ordered In<sub>0.5</sub>Ga<sub>0.5</sub>TeH in Pmm2; PET-MAD-S 1.6 (machine-learned potential); formation energy: 0.19 eV/atom
YSc<sub>2</sub>InN<sub>4</sub> in R3m; PET-OMAD-S (machine-learned potential); formation energy: -1.44 eV/atom
VRh3 in Pm-3m; DFT (PBEsol); formation energy: -0.40 eV/atom
CoAl3 in P4/mmm; DFT (PBEsol); formation energy: -0.22 eV/atom [lab value: CoAl3 (phase not stated): formation enthalpy = -36.4 kcal/mol (298 K)]